Computed values

## Na2Be2SbAs [P-6m2, No. 187], 1/1 superlattice
AFQMC results
cohesive energy (E_coh): 2.880 eV atom⁻¹

## InAlB2P4 [Pmm2, No. 25]
AFQMC results
cohesive energy (E_coh): 4.225 eV atom⁻¹

## BaS2 (barium sulfide) [I4/mcm, No. 140]
AFQMC results
cohesive energy (E_coh): 4.304 eV atom⁻¹

## CsAsSTe [R3m, No. 160]
AFQMC results
cohesive energy (E_coh): 2.780 eV atom⁻¹

## fluorite CaF2
AFQMC results
cohesive energy (E_coh): 5.446 eV atom⁻¹
experimental value: cohesive energy 370.6 kcal/mol

## KCdF2Br [P4/mmm]
AFQMC results
cohesive energy (E_coh): 3.195 eV atom⁻¹

## MgC2 [P42/mnm]
AFQMC results
cohesive energy (E_coh): 5.305 eV atom⁻¹

## MgGeN2 [R-3m]
AFQMC results
cohesive energy (E_coh): 3.772 eV atom⁻¹

## AgMg2BO4 [I-42m]
AFQMC results
cohesive energy (E_coh): 5.176 eV atom⁻¹

## BaSrPI [R3m, No. 160]
AFQMC results
cohesive energy (E_coh): 3.766 eV atom⁻¹

## ZnAlBO4 [I-4, No. 82]
AFQMC results
cohesive energy (E_coh): 5.779 eV atom⁻¹

## SrAsH [P21/m, No. 11]
AFQMC results
cohesive energy (E_coh): 3.147 eV atom⁻¹

## MgGeS3 [R-3, No. 148]
AFQMC results
cohesive energy (E_coh): 3.712 eV atom⁻¹

## zinc-blende GaAs [F-43m, No. 216]
AFQMC results
cohesive energy (E_coh): 3.389 eV atom⁻¹
experimental value: cohesive energy 3.18 eV per atom

## Cs2H4AsP [Imm2]
AFQMC results
cohesive energy (E_coh): 2.525 eV atom⁻¹

## PSeCl [P21/m, No. 11]
AFQMC results
cohesive energy (E_coh): 2.680 eV atom⁻¹

## BiInO3 (bismuth indium oxide) [Cm, No. 8]
AFQMC results
cohesive energy (E_coh): 4.193 eV atom⁻¹

## SiN [Pnnm, No. 58]
AFQMC results
cohesive energy (E_coh): 5.782 eV atom⁻¹

## SrGeSeO6 [P312, No. 149]
AFQMC results
cohesive energy (E_coh): 4.534 eV atom⁻¹

## BaMgC2O6 [R-3, No. 148]
AFQMC results
cohesive energy (E_coh): 5.834 eV atom⁻¹

## SrCaBr4 [Cmmm]
AFQMC results
cohesive energy (E_coh): 3.909 eV atom⁻¹

## BaO2 (barium oxide) [Cmcm, No. 63]
AFQMC results
cohesive energy (E_coh): 4.467 eV atom⁻¹

## wurtzite GaP [P63mc, No. 186]
AFQMC results
cohesive energy (E_coh): 3.758 eV atom⁻¹
experimental value: GaP (F-43m): cohesive energy 3.56 eV per atom

## B2AlInPAs3 [Cm, No. 8]
AFQMC results
cohesive energy (E_coh): 3.867 eV atom⁻¹

## SeO2 [Fdd2, No. 43]
AFQMC results
cohesive energy (E_coh): 3.332 eV atom⁻¹

## wurtzite BeO [P63mc]
AFQMC results
cohesive energy (E_coh): 6.194 eV atom⁻¹
experimental value: cohesive energy 5.83 eV per atom (298 K)

## AlSb [P42/mnm]
AFQMC results
cohesive energy (E_coh): 3.402 eV atom⁻¹
experimental value: AlSb (zincblende, F-43m): cohesive energy 3.3 eV per atom

## BeS (beryllium sulfide) [P4/nmm, No. 129]
AFQMC results
cohesive energy (E_coh): 4.350 eV atom⁻¹
experimental value: BeS (F-43m): cohesive energy 824 kJ/mol (heats of formation)

## CaSbAsO6 [P312]
AFQMC results
cohesive energy (E_coh): 4.691 eV atom⁻¹

## SrBeAsH [P3m1, No. 156]
AFQMC results
cohesive energy (E_coh): 3.462 eV atom⁻¹

## CaO (calcium oxide) [F-43m, No. 216]
AFQMC results
cohesive energy (E_coh): 5.225 eV atom⁻¹
experimental value: CaO (Fm-3m): cohesive energy 5.43 eV per atom

## Sr2SbBr [R-3m, No. 166]
AFQMC results
cohesive energy (E_coh): 3.565 eV atom⁻¹